First-principles data

tau-boride Co21Ta2B6 | r²SCAN | Ta magnetic moment -0.20 μ_B | B magnetic moment -0.07 μ_B
rhombohedral AlCo5O8 in #166 | r2SCAN+U | shear modulus G 91.5 GPa | elastic modulus (E) 240 GPa | ν 0.31 | mass per unit volume 5.64 g/cm3 | bulk modulus B 214 GPa | universal anisotropy index A^U 0.54